First-principles data

When H interstitial (H_i) near the interface, m-ZrO<sub>2</sub>(001) on a-SiO<sub>2</sub> (depth of 0.1 Å in amorphous SiO<sub>2</sub> from interface 1, 1 O neighbor(s) in charge state +1, 1 Si and 1 Zr neighbor(s) in charge state -1) is calculated with r²SCAN (remark: one site in one model; the same calculation in HSE06 missed its lab check), the thermodynamic transition level ε(+1/-1) referenced to the valence band maximum of monoclinic ZrO<sub>2</sub> is 3.69 eV.